First-principles data

Task: estimate the DFT (LDA) result for MnTi2O4 (space group I-4m2) (on the lattice of MnCr2O4).
Answer: net magnetization 0.1 Bohr magnetons per atom

Q: What does DFT (r2SCAN) give for hexagonal Ba4Ta2O9 (space group #176) (-1.2% (0001) biaxial strain)?
A: The computed bandgap is 4.6 eV.